Calculated properties

trigonal intermetallic Sc2MgAg3 in No. 164; r2SCAN; interband ε2 (3 eV): 7.8; interband ε2 (5 eV): 6.9
tetragonal intermetallic Sc2MgNb in No. 123; r2SCAN; interband ε2 (0.5 eV): 52; interband ε2 (0.75 eV): 42; interband ε2 (1 eV): 36; interband ε2 (1.25 eV): 39; interband ε2 (1.5 eV): 24; interband ε2 (2 eV): 19
monoclinic intermetallic Pd2Cu2Au in No. 12; r2SCAN; interband ε2 (3 eV): 10; interband ε2 (5 eV): 5.2
cubic Ba2SrSbO6 in No. 225; r2SCAN; interband ε2 (3 eV): 0.00; interband ε2 (5 eV): 0.00
rhombohedral barium calcium platinum boride BaCa2Pt7B2 in No. 166; r2SCAN; interband ε2 (0.5 eV): 47; interband ε2 (0.75 eV): 43; interband ε2 (1 eV): 52; interband ε2 (1.25 eV): 45; interband ε2 (1.5 eV): 32; interband ε2 (2 eV): 16
AgAu3 in Cmmm; r2SCAN; interband ε2 (0.5 eV): 26; interband ε2 (0.75 eV): 9.5; interband ε2 (1 eV): 3.3; interband ε2 (1.25 eV): 1.6; interband ε2 (1.5 eV): 0.91; interband ε2 (2 eV): 0.58
monoclinic scandium tantalum carbide Sc2TaC3 in No. 12; r2SCAN; interband ε2 (3 eV): 9.6; interband ε2 (5 eV): 7.6
tetragonal yttrium platinum zinc silicide Y2Pt4ZnSi3 in No. 115; r2SCAN; interband ε2 (3 eV): 8.8; interband ε2 (5 eV): 8.1
tetragonal intermetallic NbPd12Zn3 in No. 123; r2SCAN; interband ε2 (0.5 eV): 80; interband ε2 (0.75 eV): 72; interband ε2 (1 eV): 39; interband ε2 (1.25 eV): 33; interband ε2 (1.5 eV): 35; interband ε2 (2 eV): 27
hexagonal manganese gallium nitride Mn2GaN in No. 194; r2SCAN; interband ε2 (0.5 eV): 78; interband ε2 (0.75 eV): 45; interband ε2 (1 eV): 33; interband ε2 (1.25 eV): 30; interband ε2 (1.5 eV): 26; interband ε2 (2 eV): 20
Pd5Au4Zn in P4/mmm; r2SCAN; interband ε2 (0.5 eV): 52; interband ε2 (0.75 eV): 31; interband ε2 (1 eV): 23; interband ε2 (1.25 eV): 23; interband ε2 (1.5 eV): 20; interband ε2 (2 eV): 16
orthorhombic lead cadmium platinum oxide Pb2CdPtO6 in No. 65; r2SCAN; interband ε2 (0.5 eV): 4.6; interband ε2 (0.75 eV): 6.1; interband ε2 (1 eV): 5.0; interband ε2 (1.25 eV): 4.9; interband ε2 (1.5 eV): 4.2; interband ε2 (2 eV): 4.1